Calculated properties

dissociative attachment process e + MnOBr → Br⁻ + MnO in the gas phase / CCSD(T)//ωB97X-D3(BJ) (remark: not checked against measurements) / thermochemical threshold Eth(0 K) -0.15 eV
hydrogen solute at the Σ11[1-10](113) symmetrical tilt grain boundary in face-centered cubic copper, one solute atom per 0.85 nm² / r2SCAN (remark: this method missed its lab check) / segregation energy from interstitial solution in bulk copper to the energetically most favourable site (negative if bound) -0.11 eV
self-standing CeO2(111) film of 4 cationic layers derived from the bulk Fm-3m fluorite structure, bare / one-shot HSE06 on r²SCAN+rVV10 orbitals and geometries (remark: not checked against measurements; the k-mesh can miss a band edge) / energy from the valence band maximum to the vacuum level (average of both surfaces) 7.14 eV
step H2* + Br* → HBr* + H* on Mo(110) with a preadsorbed Br coverage of 3.6 nm⁻², 1.12 nm² cell / RPBE//rev-vdW-DF2 (remark: not checked against measurements) / reaction energy for separately adsorbed reactants and products 1.32 eV
N-doped amorphous In-Zn-O (one N_O, In:Zn = 1:2), at an O site originally bonded to Zn at 1.86 Å, Zn at 1.90 Å, Zn at 1.90 Å, Fermi level at the conduction band minimum, against ½N2 and ½O2 / r2SCAN (remark: a learned potential made the glass; not checked against measurements, and a related check on crystals missed; one site in one model) / charged-state formation energy (q = +1) 4.79 eV / charged-state formation energy (q = -1) 4.33 eV
amorphous indium-gallium oxide (1:2 In:Ga), Ga atom (bonded to 5 O; to 6 O without the defect; 2.16 Å from the defect) at an O vacancy holding one H (charge -1; as H on metal; the missing O was bonded to 4 Ga; nearest metals Ga at 1.7 Å, Ga at 2.0 Å, Ga at 2.2 Å, Ga at 2.2 Å and Ga at 3.3 Å) / r2SCAN (remark: not checked against measurements; a learned potential made the glass; it may ionize in a larger cell; metals trap two of the electrons, and in HSE06 such forms are almost never as stable as charge +1; without the cell's charged background, about 0.2 eV higher per unit of positive charge; with the core hole its sign may differ) / initial-state Ga 1s core-level binding energy shift relative to the Ga average in the defect-free film 0.14 eV / change in the atom's initial-state Ga 1s binding energy on introducing the defect 0.26 eV
α-quartz SiO2 in #154, carbon–aluminum defect pair (CSi–AlSi), charge 0, spin 1/2, about C1 symmetry, nucleus: Al with 4 O at 1.70 to 1.84 Å, part of the defect, 3.62 Å from the atom with the most spin / r²SCAN on HSE06 geometries / e²qQ/h of ²⁷Al 12.7 MHz / net unpaired spin inside the atomic Voronoi polyhedron 0.000 electrons
clean ruthenium (0001) surface, reaction MoCl5 → MoCl4* + Cl* at a full inhibitor layer of acetic acid (bound by AcOH → C2H3O2* + ½ H2; 7.6 per nm²), 1.57 nm² cell, gas at 10 Pa / transition-state theory on rev-vdW-DF2//r²SCAN+rVV10 (remark: not checked against measurements; each molecule is taken to wait as the bound ion; the adsorbed precursor is ionized, so this holds only at about one per cell; the inhibitors move aside, over an unknown barrier; with estimated vibrations) / Arrhenius activation energy Ea with the adsorbed state as initial state, T = 400 °C 2.35 eV / log10 of the surface reaction rate constant relative to the adsorbed state, k in s⁻¹, T = 400 °C -6.1 / log10(forward TOF / s⁻¹) at 400 °C, without the back reaction -9.8